Calculated properties

Formula & Space group & Case & Method & Result \\
\hline
VSn3SSe7 & No. 6 & two-dimensional (2D) nanosheet, thickness of 2 layers & DFT-LDA & magnetic moment 0.07 μB/atom \\
Rb2PdSSe & No. 36 & (100) surface, thickness t = 3.7 Å & HISS & ionization potential 3.53 eV \\
Pd5Sn & No. 155 & neutral H interstitial defect, Sn-rich case, periodic cell with 24 atoms & r2SCAN+rVV10 & formation energy -0.04 eV \\
SrCaSn & No. 216 & - & HSEsol & calculated band gap 1.01 eV \\
ZrTa3Al2C2 & P3m1 & (11-20) surface, 7.8 Å film & r2SCAN meta-GGA & surface energy 2.69 J/m2 \\
TaNb2Mo3 & No. 35 & (100) surface, thickness t = 9.6 Å & DFT (PBEsol) & surface energy 3.37 J/m2 \\
Hf2NiCu3Al2 & P3m1 & (11-20) surface, 6.2 Å film & r2SCAN meta-GGA & mean distance to the nearest neighbour 2.507 Å; distance between the film's outermost nuclei 4.393 Å; shortest distance between two atoms 2.363 Å \\
TaCo4Al3 & No. 139 & (100) surface, thickness t = 8.2 Å & EAM (force field) & surface energy 1.37 J/m2 \\